First-principles data

[transition-state theory on optB88-vdW//r2SCAN+rVV10] amorphous SiO2 with 4.1 OH per nm², reaction Ru(PhEt)(Et-chd) → Ru(PhEt)* + Et-chd (Ru(PhEt)(Et-chd) = (1-ethyl-1,4-cyclohexadiene)(ethylbenzene)ruthenium) at a full inhibitor layer of trimethoxy(propyl)silane (bound by Si(nPr)(OMe)3 + H* → SiC5H13O2* + CH4O; 2.8 per nm²), 1.45 nm² cell, gas at 10 Pa (remark: not checked against measurements; crowded by its periodic images; from a constrained structure, not a true saddle; one patch of a glass that a learned potential made; the final products' energy is unknown; the slab has a lower form; with estimated vibrations): log10 of the net rate per site in s⁻¹, ignoring competing reactions (150 °C) = -62.7, log10 of the net rate per site in s⁻¹, ignoring competing reactions (250 °C) = -51.1, log10 of the net rate per site in s⁻¹, ignoring competing reactions (350 °C) = -43.2